compound & space group & method & volume [Å³ per atom] \\
\hline
K₂MoTe₂ & Cmce & DFT-r2SCAN & 35 \\